Simulation summary

## SnGeI4 (P2/m)
DFT-LDA results
remark: doubtful: it includes the strain energy of another functional's geometry
excess enthalpy over a mechanical mixture of R-3m GeI2 and R-3m SnI2: 7.158 meV atom⁻¹